PBE predicts that CoFe3 [Cmmm] (ε_[010] = -3%, uniaxial) has a density of electronic states g(E) within roughly 0.2 eV on either side of the Fermi level of 0.750 states/eV per atom, a ⟨vF⟩ of 3.546 10⁵ m/s, a spin polarisation in the vicinity of the Fermi level of -15.10 %, a largest on-site spin moment of 2.480 Bohr magnetons and a tension-positive uniaxial stress of -7.105 GPa. MS2 gives Al5CuNiPt2 [P3m1] a density of electronic states g(E) within roughly 0.2 eV on either side of the Fermi level of 0.509 states/eV per atom. LDA gives NiNa2As2 [Cmcm] a density of electronic states g(E) within roughly 0.2 eV on either side of the Fermi level of 0.235 states/eV per atom. PBE gives Ni3Pt3Fe2 [Pmm2] (biaxially strained by +2.4% in the (001) plane) a density of electronic states g(E) within roughly 0.2 eV on either side of the Fermi level of 0.820 states/eV per atom, a spin polarisation in the vicinity of the Fermi level of -55.62 %, a largest on-site spin moment of 3.068 Bohr magnetons, a ΔE vs. the undeformed cell of 14.62 meV per atom and a mean in-plane stress σ∥ (positive = tensile) of 7.642 GPa.